DFT results

crystal, space group, case, theory, work function [eV]
Ag3Au2La3, No. 189, "(10-10) surface, d_slab = 19.3 Å", r²SCAN, 3.1